Relaxed structures from a DFT study of the reaction HCOOH* → HCO* + OH* on Ir(211) precovered with 9.1 CO per nm²

They can include metastable forms and reference structures, such as a clean host or a free molecule. Learned potentials proposed many of the starting structures, and made any amorphous part.

A slab (C10Ir72O10), relaxed in rev-vdW-DF2 with the first 36 atoms held:
92
Lattice="10.5678 0 0 -2.1136 10.3543 0 0 0 25" pbc="T T F"
Ir 9.511 0.863 6
Ir 7.397 2.589 6
Ir 5.284 4.314 6
Ir 3.17 6.04 6
Ir 1.057 7.766 6
Ir -1.057 9.492 6
Ir 3.523 0 6.788
Ir 1.409 1.726 6.788
Ir -0.705 3.451 6.788
Ir 7.75 5.177 6.788
Ir 5.636 6.903 6.788
Ir 3.523 8.629 6.788
Ir 5.988 0.863 7.575
Ir 3.875 2.589 7.575
Ir 1.761 4.314 7.575
Ir -0.352 6.04 7.575
Ir 8.102 7.766 7.575
Ir 5.988 9.492 7.575
Ir 0 0 8.363
Ir 8.454 1.726 8.363
Ir 6.341 3.451 8.363
Ir 4.227 5.177 8.363
Ir 2.114 6.903 8.363
Ir 0 8.629 8.363
Ir 2.466 0.863 9.151
Ir 0.352 2.589 9.151
Ir 8.806 4.314 9.151
Ir 6.693 6.04 9.151
Ir 4.579 7.766 9.151
Ir 2.466 9.492 9.151
Ir 7.045 0 9.938
Ir 4.932 1.726 9.938
Ir 2.818 3.451 9.938
Ir 0.705 5.177 9.938
Ir -1.409 6.903 9.938
Ir 7.045 8.629 9.938
Ir 9.497 0.853 10.699
Ir 7.388 2.584 10.709
Ir 5.274 4.303 10.715
Ir 3.161 6.028 10.715
Ir 1.054 7.755 10.709
Ir -1.064 9.476 10.699
Ir 1.403 1.719 11.459
Ir 9.845 3.448 11.474
Ir 7.742 5.164 11.517
Ir 5.626 6.89 11.506
Ir 3.511 8.619 11.517
Ir 1.409 10.336 11.474
Ir 5.983 0.854 12.302
Ir 3.887 2.591 12.294
Ir 1.761 4.326 12.294
Ir -0.36 6.033 12.302
Ir 8.097 7.758 12.297
Ir 5.981 9.485 12.297
Ir 0.012 0.015 13.073
Ir 8.467 1.709 13.074
Ir 6.339 3.438 13.051
Ir 4.22 5.168 13.063
Ir 2.1 6.899 13.051
Ir -0.018 8.638 13.074
Ir 2.428 0.852 13.751
Ir 0.349 2.549 13.751
Ir 8.799 4.232 13.984
Ir 6.665 5.998 13.957
Ir 4.543 7.73 13.957
Ir 2.386 9.468 13.984
Ir 7.049 0.015 14.6
Ir 4.945 1.768 14.592
Ir 2.743 3.359 14.624
Ir 0.743 5.199 14.592
Ir -1.395 6.91 14.6
Ir 7.126 8.727 14.601
C 8.67 3.581 15.716
C 6.366 5.522 15.725
C 4.136 7.341 15.724
C 1.775 9.211 15.716
C 7.749 9.491 16.178
C 5.195 2.152 16.4
C 2.455 3.006 16.43
C 1.069 5.519 16.4
C 7.132 0.019 16.464
C -1.407 6.993 16.464
O 8.614 3.173 16.795
O 6.216 5.237 16.833
O 3.886 7.136 16.832
O 1.387 9.075 16.795
O 8.202 10.047 17.084
O 5.372 2.424 17.509
O 2.238 2.739 17.532
O 1.299 5.745 17.509
O 7.181 0 17.618
O -1.434 7.038 17.618
